1. triclinic Ga3AlAs2Sb2 (P1, no. 1), neutral hydrogen at an interstitial site, 32-atom host supercell: DFT-r2SCAN max. displacement of host atoms 0.505 angstrom
2. monoclinic Ba7YAu2Ga2 (Cm, no. 8), intermediate pair: DFT-r2SCAN shortest Y···Y pair distance d_min 5.023 angstrom
3. Zr2Ta2MoC5 (C2/m), neutral C vacancy (next to 6 Ta), 30-atom cell, from the pure elements: DFT-HSE06 (remark: doubtful: it includes the strain energy of another functional's geometry) formation enthalpy 0.4 eV
4. PdCu3Ga3 (P63/m): PET-OMAD-S (machine-learned potential) C44 45.51 GPa, Poisson's ratio (Hill) 0.365, longitudinal sound speed in the polycrystalline material 4.247 km s⁻¹, vt (polycrystal) 1.958 km s⁻¹, Debye temperature (elastic) 277.3 K
5. TaNbO5 (C2), neutral Nb vacancy, 28-atom cell: DFT-HSE06 theoretical widest band gap in the vicinity of the Fermi level 3.442 eV, theoretical occupied-unoccupied gap 3.442 eV, total spin magnetic moment of the cell 1 μ_B, maximum atom-resolved spin moment 0.459 μ_B
6. Ra2PdO3 (Immm): r2SCAN+D3(BJ)-ATM E_form -2.1 eV atom⁻¹
7. Ba2AgO4 (I4/mmm): MS-PBEl (remark: doubtful: it includes the strain energy of another functional's geometry) E_form -1.6 eV atom⁻¹
8. tetragonal YTiGe (I4/mmm, no. 139), (100)-oriented surface, 6.0 Å thick layer: HSE12 DOS near EF (about ±0.2 eV) 0.269 states/eV per atom, spin polarization around the Fermi energy 20.95 %, maximum atom-resolved spin moment 1.718 μ_B
9. cubic Mg4La4Zn3CdIn4 (P-43m, no. 215): PET-MAD-S 1.6 (machine-learned potential) B0 57 GPa
10. tetragonal Ti4RuNi3 (P4/mmm, no. 123), platinum incorporated on the nickel sublattice (site 2 of 3), 1 out of 12: DFT-r2SCAN DOS near EF (about ±0.4 eV) 1.137 states/eV per atom
11. tetragonal Nb2Ru3Al (P4/mmm, no. 123), (110)-oriented surface, 8.7 Å thick layer: DFT-r2SCAN work function φ 4.5 eV
12. monoclinic InAlGaP2As (C2, no. 5): DFT (LDA) hole effective mass (harmonic mean over directions) 0.173 m_0
13. tetragonal La2FeZnC (P4/mmm, no. 123), gallium incorporated on the zinc sublattice, 1 out of 6: DFT-HSE06 (remark: doubtful: it includes the strain energy of another functional's geometry) ΔE_sub -6.0 eV
14. monoclinic H2MnAsO5 (C2/c, no. 15), neutral oxygen vacancy (next to 1 As and 1 Mn), 36-atom simulation cell, with respect to the elemental phases: r2SCAN+rVV10 (remark: not the ground state) formation enthalpy 2.7 eV
15. fluorite CaF2, niobium incorporated on the calcium sublattice, 12.5% Nb doping: DFT (LDA) (remark: doubtful: a missing or small moment may come from starting with too little spin, or none) total spin magnetic moment of the cell 1 μ_B, maximum atom-resolved spin moment 0.542 μ_B
16. cubic Sc2PdAg (Fm-3m, no. 225), (110)-oriented surface, 7.0 Å thick layer: vdW-DF3-opt2 (remark: doubtful: it includes the strain energy of another functional's geometry) surface formation energy 1.3 J/m²